Calculated properties

P63/mmc WSe2(0001) on F-43m BAs(111)A, fit 2 / r2SCAN+rVV10 / W_sep: 0.631 J/m^2 / closest atomic contact across the interface: 2.12 Å / interface dipole: -0.0357 eV
film of GaS(0001) on AlF3(0001) / r2SCAN+rVV10 / W_sep: 0.149 J/m^2 / closest atomic contact across the interface: 3.01 Å / interface dipole: -0.0465 eV